DFT results

CoNiPd2 in P-6m2, hexagonal
functional: r2SCAN
remark: doubtful: two programs disagree under PBEsol
density of states N(E) averaged over approximately E_F ± 0.2 eV: 0.977 states/eV per atom

Mg2HfGeO6 in R3, rhombohedral, +3.6% uniaxial strain along [0001], other dimensions held
functional: HSE06
effective mass of electrons: 0.44 mₑ

Ta6PtAl in Pm-3, on the lattice of V6PtAl
functional: PBEsol
K_0: 518 GPa

ZnSiPBi in Cc
functional: TASK
effective mass of electrons: 0.37 mₑ

AgCuAuI2Br2 in Aem2, orthorhombic
functional: PET-OMat-S (machine-learned potential)
K_0: 14 GPa

chlorine in Cmce, orthorhombic
functional: LDA
computed direct gap E_g,dir: 2.507 eV

VHg in P21/m, monoclinic
functional: PBEsol
formation energy from the elements: 0.23 eV atom⁻¹

MoPt3 in R-3m, rhombohedral
functional: MACE-MPA-0 (machine-learned potential)
K_0: 258 GPa

antifluorite Mg2Ge in Fm-3m
functional: HSE06
computed E_gap: 0.53 eV
experiment: band gap 0.54 eV (antifluorite, 298 K)

CaPt2AlGa in P4/nmm, tetragonal
functional: PBEsol
D_calc: 9.614 g/cc
mean NN distance: 2.639 angstrom
unit cell dimension a: 4.068 angstrom
lattice constant c: 11.00 angstrom
average nearest-neighbor distance at the 5-coordinate Ga site: 2.520 angstrom

Al2SSe2 in Cc, monoclinic
functional: HSE06
average volume per atom: 24.4 Å^3/atom

PbZn4S3Se2 in R3m, rhombohedral
functional: HSE06
computed direct gap E_g,dir: 2.010 eV
harmonic mean of the directional hole effective masses: 0.503 mₑ

C10H12Cl2CuN4O2 in P-1, triclinic
functional: r²SCAN+D3(BJ)
maximum site-projected spin moment: 0.600 μB

V2Al in I4/mmm, tetragonal
functional: PBEsol
Debye characteristic temperature from elastic data: 598.4 K

C26H26Br2N2O3 in P-1, triclinic
functional: HSE06+D3(BJ)
remark: doubtful: the cell isn't fully relaxed
average volume per atom: 10.5 Å^3/atom

sodium hexafluorotantalate in P42/mcm, tetragonal
functional: r2SCAN
remark: doubtful
effective mass of electrons: 6.37 mₑ

Sc2Pd2Sn in P4/mbm
functional: PBEsol
D_calc: 7.567 g/cc
mean NN distance: 2.744 angstrom
unit cell dimension a: 7.460 angstrom
lattice constant c: 3.324 angstrom
average nearest-neighbor distance at the 6-coordinate Sc site: 2.763 angstrom

Au2CdSiS4 in I-42m, tetragonal
functional: r2SCAN
remark: without LO-TO splitting
highest optical phonon frequency at Γ: 480 1/cm

PdNiCuSn in Pmmm
functional: HSE06
density of states N(E) averaged over approximately E_F ± 0.2 eV: 0.312 states/eV per atom
average Fermi velocity: 7.903 10⁵ m/s
arithmetic mean of the Voigt and Reuss shear moduli: 55.78 GPa
Hill Young's modulus E_H: 149.1 GPa
VRH Poisson's ratio: 0.337
isotropic aggregate V_P: 4.734 km s⁻¹

LuZnGe in P63/mmc, hexagonal
functional: PBEsol
D_calc: 9.496 g/cc
mean NN distance: 2.607 angstrom
unit cell dimension a: 4.161 angstrom
lattice constant c: 7.299 angstrom
average nearest-neighbor distance at the 12-coordinate Lu site: 3.017 angstrom

C3H3BrN2O3 in P21/m, monoclinic, +1% biaxial strain in the (001) plane
functional: r²SCAN+rVV10
average volume per atom: 11.6 Å^3/atom

Tl2PdS2 in Cmc21, orthorhombic
functional: TPSS
remark: doubtful: it includes the strain energy of another functional's geometry
formation energy from the elements: -0.30 eV atom⁻¹

TaWCo6 in Pmm2, orthorhombic, -2% biaxial strain in the (001) plane
functional: PBEsol
maximum first-shell W–neighbour separation r_max: 2.568 angstrom
strain perpendicular to the (001) plane: 1.819 %

Fe5Ge in P4/mmm, tetragonal
functional: PET-OMat-S (machine-learned potential)
formation energy from the elements: -0.01 eV atom⁻¹

TaMoRuCo5 in Pmm2, orthorhombic
functional: LDA
remark: doubtful: it includes the strain energy of another functional's geometry
formation energy from the elements: -0.19 eV atom⁻¹

Sc2Pt6B in Fm-3m, cubic
functional: r2SCAN
remark: doubtful
density of states N(E) averaged over approximately E_F ± 0.2 eV: 0.672 states/eV per atom

BaYCuS2Te in Cmcm, on the lattice of BaLaCuS2Te
functional: HSE06
computed E_gap: 1.47 eV

Hf3TiO8 in P-4m2, on the lattice of Hf3ZrO8
functional: PBEsol
remark: doubtful
harmonic mean of the directional hole effective masses: 1.480 mₑ

Sr2InBi5 in I4/mmm, tetragonal, started as I4/mmm
functional: PBEsol
density of states N(E) averaged over approximately E_F ± 0.2 eV: 0.559 states/eV per atom

AuMgBi in P3m1
functional: PBEsol
D_calc: 10.26 g/cc
mean NN distance: 2.799 angstrom
unit cell dimension a: 4.582 angstrom
lattice constant c: 3.832 angstrom
average nearest-neighbor distance at the 3-coordinate Mg site: 2.730 angstrom

W4Cr9 in R-3m, rhombohedral
functional: PBEsol
average volume per atom: 12.7 Å^3/atom

ZrV3O6 in R-3, rhombohedral
functional: r2SCAN
average volume per atom: 12.0 Å^3/atom